According to DFT (PBE), Ba2SnTiO6 (space group P4/mmm) (on the lattice of Pb2SnTiO6) has a mean distance to the closest neighbouring atom of 2.161 Å and a mean Ba-site bond distance (CN = 12) of 2.864 Å.